Calculated properties

Formula & Symmetry & Method & Result \\
\hline
InPdF$_{5}$ & #20 & DFT (r2SCAN) & ρ 5.33 g cm⁻³; decomposition energy (negative if stable) 41 meV/atom; cohesive energy 3.72 eV per atom \\
ordered Co$_{5}$Ge$_{1.5}$Si$_{1.5}$ & #189 & DFT (r2SCAN) & largest atomic magnetic moment 1.21 μB; magnetisation μ$_{0M}$ 0.67 T; absolute value of the spin polarization at E$_{F}$ 28 %; energy of the lowest non-ferromagnetic order relative to the ferromagnetic state 12.7 meV per magnetic atom \\